Calculated properties

With r2SCAN, we obtain for Y3BC3 (space group P4/mmm, tetragonal) an interband ε2 (0.5 eV) of 8.0, an interband ε2 (0.75 eV) of 4.5, an interband ε2 (1 eV) of 8.2, an interband ε2 (1.25 eV) of 11, an interband ε2 (1.5 eV) of 11 and an interband ε2 (2 eV) of 7.0.

With r2SCAN, we obtain for YIr4Sn6 (space group I-42m) an interband ε2 (0.5 eV) of 19, an interband ε2 (0.75 eV) of 16, an interband ε2 (1 eV) of 18, an interband ε2 (1.25 eV) of 9.7, an interband ε2 (1.5 eV) of 8.3 and an interband ε2 (2 eV) of 12.